First-principles data

[r2SCAN+rVV10 with HSE06 band edges] monolayer ZrS2 on Fe(110) (remark: this method failed a lab check: a barrier's change between two contacts, against spectra): ΦBn = 0.475 eV, ΦBp = 1.511 eV
[r2SCAN+rVV10] Sb2S3(100) with a Pt2Si(112) overlayer: shortest interfacial contact distance = 2.35 Å, interface dipole Δ = 0.75 eV
[r2SCAN+rVV10] Fm-3m Au(100) on Pnma SrRuO3(010): ideal work of separation = 1.49 J m-2, shortest interfacial contact distance = 2.28 Å, ΔΦ (Au relative to SrRuO3) = 0.54 eV
[r2SCAN+rVV10] P63/mmc Zn(0001) on F-43m ScPtSb(110) (remark: this method failed a lab check: work of separation): ideal work of separation = 1.43 J m-2
[HSE06 + SOC] Hg0.125Cd0.3125Mg0.5625S0.75Te0.25/InP, (110) orientation, at the in-plane lattice constant of InP (remark: this method failed a lab check: barrier for electrons): conduction band lineup (InP measured from Hg0.125Cd0.3125Mg0.5625S0.75Te0.25) = -0.093 eV
[r2SCAN+rVV10 with HSE06 band edges] Fd-3m ZnAl2S4(110) on P4mm BaTiO3(110): valence band lineup (ZnAl2S4 measured from BaTiO3) = 0.72 eV, conduction band lineup (ZnAl2S4 measured from BaTiO3) = 0.84 eV
[r2SCAN with HSE06 band edges] Pt2Ge deposited on O-terminated diamond(001) (remark: this method failed its lab check): ΦBn = 2.70 eV, ΦBp = 2.60 eV
[r2SCAN+rVV10] CuPd(110) on antifluorite-type Na2O(111) (remark: this method failed a lab check: a work of adhesion's change between two substrates): ideal work of separation = 0.68 J m-2, work of adhesion Wad (at most 2γ_metal) = 0.68 J m-2, wetting angle = 131 deg